First-principles data

With r2SCAN+D3(BJ), we obtain for W2Re3S6Se4 [Cm, no. 8] (at 4 GPa) a distance from Se to its farthest first-shell neighbor of 2.579 Å and a dilatation ΔV/V of -6.464 %.

Calculations on ordered Pt3In0.5Al0.25Ga0.25 [I4/mmm, no. 139] with DFT-r2SCAN yield a calculated bandgap of 0.0 eV.

Calculations on ordered Sr0.5Ca0.5Si0.75Ge0.25N [Pm, no. 6] with HISS yield a density of states within about 0.4 eV of the Fermi energy of 0.150 states/eV per atom.

With PET-OMat-S (machine-learned potential), we obtain for U2Rh2Sn [P4/mbm, no. 127] (+3% (001) biaxial strain) a strain energy per atom of 13.76 meV per atom and a direction-averaged in-plane stress σ_ip (positive for tension) of 3.732 GPa.